When rhombohedral ZnAl$_2$TiO$_6$ (zinc aluminum titanium oxide) in #146 is calculated with evGW@r²SCAN, the computed band gap is 6.76 eV. When monoclinic YAlN$_2$ (yttrium aluminum nitride) in #10 is calculated with evGW@r²SCAN, the computed band gap is 1.72 eV. We ran HSE06+D3 on trigonal AsSeCl in #156 ((0001)-plane biaxial strain: +3%, cell clamped out of plane) and found that its computed band gap is 1.63 eV. When VW in Fd-3m (2 + 2 superlattice) is calculated with DFT-HSE06, the computed band gap is 0.00 eV. When cubic TiPdGe (titanium palladium germanide) in #216 is calculated with r²SCAN0, the computed band gap is 1.75 eV. When rhombohedral GeBi$_2$Te$_4$ in #166 (-1.2% [1$\bar{1}$00] uniaxial strain) is calculated with DFT-HSE06, the computed band gap is 1.02 eV. Measurements on unstrained GeBi2Te4 (R-3m) find a band gap of 0.18 eV. We ran r²SCAN+rVV10 on chalcopyrite AgGaS$_2$ in #122 (+1.5% isotropic strain within the (110) plane) and found that its computed band gap is 1.43 eV. Experiment gives unstrained AgGaS2 (chalcopyrite, I-42d) a band gap of 2.68 eV. When tetragonal CsLi$_2$Br$_3$ (cesium lithium bromide) in #115 is calculated with DFT-HSE06, the computed band gap is 5.77 eV.